Calculated properties

Q: What does rev-vdW-DF2 give for subsurface interstitial H under the Si-terminated ZrSi2(021) surface (axes c < a < b, 1.6 H atoms/nm², most stable site 2.58 to 5.16 Å deep)?
A: The H height above the topmost atoms of the clean surface is -3.78 angstrom, the nearest-neighbor H–Si distance is 1.66 angstrom, the nearest-neighbor H–Zr distance is 2.07 angstrom and the Bader charge on H is -0.62 e.

Task: estimate the rev-vdW-DF2 result for the transition state for diffusion of H into the Ti(0001) surface (1.9 H atoms/nm², between its most stable site on the surface and that up to 2.15 Å deep) (remark: magnetic, but relaxed without spin).
Answer: H height above the topmost atoms of the clean surface -0.16 angstrom, nearest-neighbor H–Ti distance 1.80 angstrom and Bader charge on H -0.78 e